DFT results

With LAK, we obtain for MoCr5AlGa (Pmm2) (1 + 1 superlattice) (remark: doubtful: it includes the strain energy of another functional's geometry) a formation energy of 0.33 eV per atom.
Calculations on YGe₃ (Cmcm, orthorhombic) with MACE-MPA-0 (machine-learned potential) yield a formation energy of -0.47 eV per atom.
Calculations on Rb₂HfF₄Br₂ (C2/m, monoclinic) with DFT-r2SCAN yield a formation energy of -3.15 eV per atom.
With DFT-PBEsol, we obtain for sodium titanium disulfide (P3̄m1, trigonal) a formation energy of -1.43 eV per atom.